1. Ga2AlTe3 [C2/m]: an optimally tuned hybrid (PBE-based) tuned fraction of short-range exact exchange 29.2 %, spatial spread of the Wannier orbital on which the hybrid functional is tuned 3.44 Å²